Simulation summary

## triclinic AlCsGe2Te6 in P1
PBE results
density: 4.65 g/cm³
energy relative to the most stable decomposition products: -1 meV atom⁻¹
cohesive energy E<sub>c</sub>: 2.98 eV atom⁻¹

## TiVCN in R3m, #160
r²SCAN results
density: 5.60 g/cm³
energy relative to the most stable decomposition products: 91 meV atom⁻¹
cohesive energy E<sub>c</sub>: 6.62 eV atom⁻¹
density of states at the Fermi level: 0.40 per eV per atom

## elpasolite Cs<sub>2</sub>KAlF<sub>6</sub>
r²SCAN results
density: 4.25 g/cm³
energy relative to the most stable decomposition products: -40 meV atom⁻¹
cohesive energy E<sub>c</sub>: 4.57 eV atom⁻¹

## silver phosphate in P-43n, #218
r2SCAN+rVV10 results
density: 6.49 g/cm³
energy relative to the most stable decomposition products: 10 meV atom⁻¹
cohesive energy E<sub>c</sub>: 4.30 eV atom⁻¹
measured: density = 6.37 g/cm³ (cubic, 298 K)

## La2MgPtO6 in P21/c
r²SCAN results
density: 7.89 g/cm³
energy relative to the most stable decomposition products: -61 meV atom⁻¹
cohesive energy E<sub>c</sub>: 5.98 eV atom⁻¹

## Ba2BrF2 in P4mm
optB86b-vdW results
density: 4.51 g/cm³
density of states at the Fermi level: 0.107 per eV per atom

## LiPt<sub>6</sub>Sb in Fm-3m, #225
r²SCAN results
density: 17.45 g/cm³
energy relative to the most stable decomposition products: 33 meV atom⁻¹
cohesive energy E<sub>c</sub>: 5.11 eV atom⁻¹
density of states at the Fermi level: 0.58 per eV per atom

## SrTaH<sub>3</sub> in Pm-3m, #221
PBE results
density: 7.37 g/cm³
energy relative to the most stable decomposition products: 410 meV atom⁻¹
cohesive energy E<sub>c</sub>: 3.29 eV atom⁻¹
density of states at the Fermi level: 0.61 per eV per atom

## LiCa<sub>2</sub>IO<sub>6</sub> in P2<sub>1</sub>/c, #14, spin-unpolarized
r²SCAN results
density: 4.39 g/cm³
cohesive energy E<sub>c</sub>: 4.42 eV atom⁻¹

## YAl<sub>2</sub>Si<sub>2</sub> in P-3m1, #164
r²SCAN results
density: 3.30 g/cm³
energy relative to the most stable decomposition products: -12 meV atom⁻¹
cohesive energy E<sub>c</sub>: 4.54 eV atom⁻¹
density of states at the Fermi level: 0.31 per eV per atom

## Rb<sub>2</sub>LiAlF<sub>6</sub> in I4/mmm, #139
r²SCAN results
density: 4.01 g/cm³
energy relative to the most stable decomposition products: 24 meV atom⁻¹
cohesive energy E<sub>c</sub>: 4.64 eV atom⁻¹

## Li2Sb in Cmcm
r2SCAN+rVV10 results
density: 3.82 g/cm³
energy relative to the most stable decomposition products: 42 meV atom⁻¹
cohesive energy E<sub>c</sub>: 2.63 eV atom⁻¹
density of states at the Fermi level: 0.17 per eV per atom
measured: Li2Sb (Mg2Ga type, P-62c): density = 3.79 g/cm³ (directly measured density)

## Na<sub>2</sub>TeCl<sub>6</sub> in P-31m, #162
r2SCAN+rVV10 results
density: 2.78 g/cm³
cohesive energy E<sub>c</sub>: 2.77 eV atom⁻¹

## Mg<sub>2</sub>Ir<sub>3</sub>Zn in P6<sub>3</sub>/mmc, #194
r²SCAN results
density: 11.96 g/cm³
energy relative to the most stable decomposition products: 94 meV atom⁻¹
cohesive energy E<sub>c</sub>: 4.65 eV atom⁻¹
density of states at the Fermi level: 0.64 per eV per atom

## SrMgBiH in P3m1
PBEsol results
density: 5.66 g/cm³

## LiTlO2 in I41/amd
r²SCAN results
density: 8.44 g/cm³
energy relative to the most stable decomposition products: 31 meV atom⁻¹
cohesive energy E<sub>c</sub>: 3.56 eV atom⁻¹